Simulation summary

PBEsol on HSE06 geometries run on monoclinic ZrO2 in P21/c, Mg on Zr's site next to Ta on Zr's site, charge 0, spin 1/2, about C1 symmetry, nucleus: Ta with 7 O at 1.87 to 2.29 Å, part of the defect, 4.26 Å from the atom with the most spin (remark: transition-metal guests' couplings missed their lab check; this charge is never the stable one; the PAW potential made test molecules' isotropic parts too large; the isotropic part lacks core polarization) finished: ¹⁸¹Ta isotropic hyperfine constant a = -1.50 MHz
PBEsol on HSE06 geometries run on HfZrO4 in Pc, gallium–tantalum complex (Ga(Hf)–Ta(Hf)), polar orthorhombic phase, Hf and Zr in alternate (001) planes, charge +1, spin 1/2, about C1 symmetry, nucleus: Ta with 7 O at 1.92 to 2.27 Å, part of the defect, 4.22 Å from the atom with the most spin (remark: transition-metal guests' couplings missed their lab check; a lower, rearranged state exists; the PAW potential made test molecules' isotropic parts too large; the isotropic part lacks core polarization) finished: ¹⁸¹Ta isotropic hyperfine constant a = 0.10 MHz
HSE06 run on monoclinic HfO2, calcium–tantalum complex (Ca(Hf)–Ta(Hf)), charge 0, spin 1/2, about C1 symmetry, nucleus: Ta with 7 O at 1.87 to 2.24 Å, part of the defect, 3.85 Å from the atom with the most spin (remark: transition-metal guests' couplings missed their lab check; this charge is never the stable one; the PAW potential made test molecules' isotropic parts too large; the isotropic part lacks core polarization; in a test radical the isotropic part was over 25% off the all-electron value) finished: ¹⁸¹Ta isotropic hyperfine constant a = -0.42 MHz